DFT results

- AcCuSeS (#14): r²SCAN nearest-neighbour bond length d(Cu–S) 2.33 Å, nearest-neighbour bond length d(Cu–Se) 2.49 Å, nearest-neighbour bond length d(Ac–S) 2.98 Å
- Cr3RhTe8 (#166): r2SCAN+rVV10 mean atoms-in-molecules (AIM) charge on Cr 0.92 e, mean atoms-in-molecules (AIM) charge on Rh -0.15 e, mean atoms-in-molecules (AIM) charge on Te -0.33 e